AsO4P in Pnma, No. 62, -2% (100) biaxial strain / r2SCAN+D3(BJ) / longest distance from P to its first shell of neighbours: 1.564 Å / strain normal to the (100) plane: 1.861 %